DFT results

Crystal	System	Method	Remark	log10 k$_{des}$ (s⁻¹) at 200 °C	log10 k$_{des}$ (s⁻¹) at 300 °C	log10 k$_{des}$ (s⁻¹) at 400 °C
Mo(110) with adsorbed Mo(PF$_{3}$)$_{6}$	-	detailed balance with unit sticking on optB88-vdW//rev-vdW-DF2	the same calculation in rev-vdW-DF2 missed its lab check on binding energies	11.5	12.5	13.2
SiCl$_{3}$N(C(CH$_{3}$)(NCH$_{3}$))(CH$_{3}$) adsorbed on Ni/Si-terminated NiSi(010) (axes b < a < c)	-	detailed balance with unit sticking on rev-vdW-DF2	this method missed its lab check on binding energies; a lower, chelated state may have been missed	2.9	5.9	8.0
Ni(111) with adsorbed SiCl$_{4}$	-	detailed balance with unit sticking on rev-vdW-DF2	this method missed its lab check on binding energies	11.6	12.2	12.6
Rh(100) with adsorbed BH$_{2}$Cl	-	detailed balance with unit sticking on rev-vdW-DF2	this method missed its lab check on binding energies; some starts fell apart, so it may be short-lived	-6.3	-2.3	0.5
Al(CH$_{3}$CH(CH$_{2}$)CH$_{3}$)F$_{2}$ adsorbate on Ni$_{2}$Al$_{3}$(10-11) with Al termination	-	detailed balance with unit sticking on r2SCAN+rVV10//rev-vdW-DF2	the same calculation in rev-vdW-DF2 missed its lab check on binding energies	-9.7	-4.9	-1.5
AlHCl2 adsorbed on Al/Ru-terminated RuAl(110)	-	detailed balance with unit sticking on optB88-vdW//rev-vdW-DF2	the same calculation in rev-vdW-DF2 missed its lab check on binding energies; some starts fell apart, so it may be short-lived	-12.8	-7.7	-4.1
Al(N(CH3)2)2Cl adsorbed on Al/Cu-terminated η2-CuAl(001) (axes b < c < a)	-	detailed balance with unit sticking on r2SCAN+rVV10//rev-vdW-DF2	the same calculation in rev-vdW-DF2 missed its lab check on binding energies	-14.9	-8.8	-4.6
AlH2(Me-amd) adsorbed on Al/Cu-terminated θ-CuAl2(101)	Me-amd: N,N'-dimethylacetamidinate	detailed balance with unit sticking on optB88-vdW//rev-vdW-DF2	the same calculation in rev-vdW-DF2 missed its lab check on binding energies	3.3	6.2	8.1
MoO2I adsorbed on Mo/Si-terminated tetragonal MoSi2(110)	-	detailed balance with unit sticking on RPBE//rev-vdW-DF2	the same calculation in rev-vdW-DF2 missed its lab check on binding energies	-15.8	-9.8	-5.6
HCHO adsorbate on an ε-TaN(10-11) slab with N termination	-	detailed balance with unit sticking on RPBE//rev-vdW-DF2	the same calculation in rev-vdW-DF2 missed its lab check on binding energies	-7.3	-3.0	0.0
W((CH3)3CN)2(N(CH3)2)2 adsorbed on Si-terminated tetragonal WSi2(112)	-	detailed balance with unit sticking on r2SCAN+rVV10//rev-vdW-DF2	the same calculation in rev-vdW-DF2 missed its lab check on binding energies	-14.0	-7.5	-3.0